Q: What does HSE06 give for Fr4Na3AgS4 (space group No. 12) (remark: doubtful: it includes the strain energy of another functional's geometry)?
A: The energy of mixing from FrAgS and FrNaS in the Cmcm structure is -2.151 meV/atom.